Computed values

r²SCAN run on amorphous InGaZnO4 quenched at 270 K/ps, Zn atom (bonded to 4 O; 3.58 Å from the defect) at an O vacancy (charge +2; the missing O was bonded to 1 In, 1 Ga and 1 Zn; nearest metals Zn at 1.7 Å, In at 2.1 Å, Ga at 2.9 Å, Zn at 3.2 Å and Zn at 3.5 Å) (remark: such values missed their lab check; a learned potential made the glass; includes a lasting rearrangement of the glass) finished: ⁶⁷Zn quadrupole coupling constant (C_Q) = -18.8 MHz, EFG tensor asymmetry = 0.81